r²SCAN gives the (210) surface plane of Mo4SiO8 in F-43m, no. 216 a surface energy γ of 1.08 J m-2.

r²SCAN predicts that the (310) surface of Ti4Ta5O in Immm has a surface energy γ of 2.14 J m-2.